First-principles data

According to G0W0@ωB97X-D3(BJ)//ωB97X-D3(BJ), gaseous CoCl2(C2H4) (name: dichloro(ethylene)cobalt) (remark: not checked against measurements) has a negative of the energy of occupied level 19 relative to vacuum, counted from the highest, degenerate levels grouped of 14.6 eV, a negative of the energy of occupied level 20 relative to vacuum, counted from the highest, degenerate levels grouped of 15.1 eV, a negative of the energy of occupied level 21 relative to vacuum, counted from the highest, degenerate levels grouped of 16.4 eV, a negative of the energy of occupied level 22 relative to vacuum, counted from the highest, degenerate levels grouped of 16.4 eV, a negative of the energy of occupied level 23 relative to vacuum, counted from the highest, degenerate levels grouped of 17.9 eV and a negative of the energy of occupied level 24 relative to vacuum, counted from the highest, degenerate levels grouped of 17.9 eV.

According to r2SCAN molecular dynamics, one impact of a neutral 25 eV Cl atom on Si(100)-(2×1), with one Br on each dimer atom (incident along the normal, on a line that passes 0.93 Å from Br 2.1 Å above the top and 0.70 Å from Si at the top, slab at 0 K, depths below the host's highest atom, negative above it) (remark: one trajectory, not a mean) has an instantaneous slab kinetic energy (t = 30.4 fs) of 8.71 eV, an instantaneous slab kinetic energy (t = 37.9 fs) of 10.48 eV, an instantaneous slab kinetic energy (t = 76.6 fs) of 17.24 eV, an instantaneous slab kinetic energy (t = 209.7 fs) of 11.61 eV, an instantaneous slab kinetic energy (t = 321 fs) of 4.22 eV and an instantaneous slab kinetic energy (t = 429 fs) of 6.30 eV.

According to optB88-vdW//rev-vdW-DF2, Ni(CH2CHCH2)Cp adsorbed on Ni/Si-terminated NiSi(010) (axes b < a < c) (remark: the same calculation in rev-vdW-DF2 missed its lab check on binding energies) has a harmonic ΔG_ads at 200 °C, 10 Pa of -1.10 eV, a harmonic ΔG_ads at 300 °C, 10 Pa of -0.79 eV and a harmonic ΔG_ads at 400 °C, 10 Pa of -0.49 eV.

At the r2SCAN+rVV10 level, the etch step (*Ge)3Ge(NH2) + HCl(g) → (*Ge)2GeCl(NH2) + *GeH (HCl breaking the Ge-Ge back bond) on Ge(111):H with one H per top Ge (in-plane supercell area: 1.25 nm2) shows an interatomic Ge-Cl distance in the activated complex (bond made by the reaction) of 3.12 angstrom, an interatomic Ge-H distance in the activated complex (bond made by the reaction) of 1.75 angstrom, a Cl-H separation at the saddle point (bond broken in the reaction) of 2.00 angstrom, a Ge-Ge distance at the transition state, a bond that the reaction breaks of 2.93 angstrom and a lower bound on the barrier's imaginary frequency along the reaction coordinate at the transition state of 405 cm-1.